LDA on r2SCAN+rVV10 geometries gives a free-standing (101) film of 6 cation layers cut from tetragonal (P42/nmc) Hf0.5Zr0.5O2 (indexed on a 3.6 × 3.6 × 5.2 Å cell, Hf and Zr in alternate planes, bare, doped with 1 Ca for Hf and 1 O vacancy per 45 Å² cell, dopants in the middle layers) (remark: not checked against measurements; the doped film is only metastable; includes a rearrangement of a face) a ΔE_sol per Ca, B1 CaO → m-HfO2 of 0.045 eV per Ca and a size of the change in the vacuum-level discontinuity caused by doping of 0.29 eV. r2SCAN+rVV10 predicts that a free-standing (001) film of 6 cation layers cut from monoclinic (P21/c) ZrO2 (2×1 cell, bare, doped with 1 Ca for Zr and 1 O vacancy per 54 Å² cell, dopants in the second cation layer) (remark: not checked against measurements; includes a move of the O vacancy to the surface) has a ΔE_sol per Ca, B1 CaO → m-ZrO2 of 0.389 eV per Ca and a change in vacuum-level discontinuity on dopant incorporation (surface near the dopants minus remote surface) of -1.16 eV.